[harmonic transition-state theory on optB88-vdW//rev-vdW-DF2] CH₂C(O)CHCO* dissociation into CH₂C(CH)O* and CO* on Pt(111) (remark: the same calculation in rev-vdW-DF2 missed its lab check on barriers): log10 of the forward rate constant in s⁻¹ at 200 °C = 5.4, log10 of the forward rate constant in s⁻¹ at 300 °C = 7.0, log10 of the forward rate constant in s⁻¹ at 400 °C = 8.1, log10(k_rev/s⁻¹) at 300 °C, per site at unit coverages = 1.7
[harmonic transition-state theory on rev-vdW-DF2] reaction Al(C2H5)* → Al* + C2H5* on Al-terminated Al3Ti(110) precovered with 10.7 C per nm², periodic surface cell of 1.4 square nanometres (remark: this method missed its lab check on clean surfaces' barriers; the surface itself rearranges; the layer has a lower arrangement that the search missed; may include a further rebuilding of the surface): log10 of the forward rate constant in s⁻¹ at 200 °C = 4.7, log10 of the forward rate constant in s⁻¹ at 300 °C = 6.0, log10 of the forward rate constant in s⁻¹ at 400 °C = 7.0
[harmonic transition-state theory on RPBE//rev-vdW-DF2] the reaction Rh(C2H4)2(Cp)* → Rh(C2H4)(Cp)* + C2H4* on Rh(111) precovered with 12.7 H per nm², 1.57 nm² cell (remark: only an estimate, as no saddle converged; may be too fast, as any rise to the separated fragments isn't counted; the reactant is unbound in this method, so this means little): log10 of the forward rate constant in s⁻¹ at 200 °C = 4.9, log10 of the forward rate constant in s⁻¹ at 300 °C = 6.7, log10 of the forward rate constant in s⁻¹ at 400 °C = 7.9
[harmonic transition-state theory on r²SCAN+rVV10//rev-vdW-DF2] CH₃CHC* → CH₂CHC* + H* step on a η2-CuAl(001) slab with Al/Cu termination, Miller indices referred to axes b < c < a (remark: the same calculation in rev-vdW-DF2 missed its lab check on barriers; the barrier may be too low, as DFT didn't follow the whole path): log10 of the forward rate constant in s⁻¹ at 200 °C = 0.3, log10 of the forward rate constant in s⁻¹ at 300 °C = 2.4, log10 of the forward rate constant in s⁻¹ at 400 °C = 3.8, log10(k_rev/s⁻¹) at 300 °C, per site at unit coverages = 3.8
[harmonic transition-state theory on RPBE//rev-vdW-DF2] MoP(PF₃)₂* → Mo(PF₃)₂* + P* on the Mo/N-terminated β-Mo₂N(001) surface (remark: the saddle has no imaginary mode on a rigid slab): log10 of the forward rate constant in s⁻¹ at 200 °C = 10.2, log10 of the forward rate constant in s⁻¹ at 300 °C = 10.6, log10 of the forward rate constant in s⁻¹ at 400 °C = 11.0, log10(k_rev/s⁻¹) at 300 °C, per site at unit coverages = 12.6
[harmonic transition-state theory on RPBE//rev-vdW-DF2] reaction Ni(CO)4* → Ni(CO)3* + CO* on Ni-terminated δ-Ni2Si(100) (axes b < a < c) precovered with 7.6 H per nm², periodic surface cell of 1.05 square nanometres (remark: the layer rearranges into a higher form than its reference, and a lower one may exist; an adsorbed state may be short-lived; it may split as it lands; the barrier may be too high, as the path starts above the reactants' lowest state; may be too fast, as any rise to the separated fragments isn't counted): log10 of the forward rate constant in s⁻¹ at 200 °C = 6.4, log10 of the forward rate constant in s⁻¹ at 300 °C = 7.4, log10 of the forward rate constant in s⁻¹ at 400 °C = 8.1
[harmonic transition-state theory on rev-vdW-DF2] *Al(CH₂CHCH₂)I → *Al(CH₂CHCH₂) + *I on NiAl(100) (Al-terminated) (remark: this method missed its lab check on barriers): log10 of the forward rate constant in s⁻¹ at 200 °C = 11.9, log10 of the forward rate constant in s⁻¹ at 300 °C = 11.9, log10 of the forward rate constant in s⁻¹ at 400 °C = 11.9, log10(k_rev/s⁻¹) at 300 °C, per site at unit coverages = 9.0
[harmonic transition-state theory on rev-vdW-DF2] the reaction MoH2Cp2* → MoH2(cyclo[CCHCHCHCH])(Cp)* + H* on Si-terminated tetragonal MoSi2(112) precovered with 4.8 I per nm², 1.65 nm² cell (remark: this method missed its lab check on clean surfaces' barriers; the surface itself rearranges; the layer rearranges into a higher form than its reference, and a lower one may exist; may be too fast, as any rise to the separated fragments isn't counted): log10 of the forward rate constant in s⁻¹ at 200 °C = 4.1, log10 of the forward rate constant in s⁻¹ at 300 °C = 5.5, log10 of the forward rate constant in s⁻¹ at 400 °C = 6.5